Simulation summary

| Compound | Space group | Theory | Remark | Highest-frequency Γ mode without LO–TO splitting [1/cm] |
|---|---|---|---|---|
| Na2MgC2O6 | R-3m, rhombohedral | MACE-MPA-0 (machine-learned potential) | without LO-TO splitting | 1408 |